Calculated properties

Formula & Space group & Theory & Average distance from the Se site to its 6 nearest neighbors [angstrom] \\
\hline
HgPbSe₂ & C2/m & DFT-r2SCAN & 2.983 \\
Hf₂TeSeH₂Br₂ & Pm & HSE06+D3 & 2.689 \\
MgCd2Hg2Se5 & C2/m & DFT-r2SCAN & 2.846 \\
SnCdPb₆Se₈ & P2/m & DFT-r2SCAN & 3.052 \\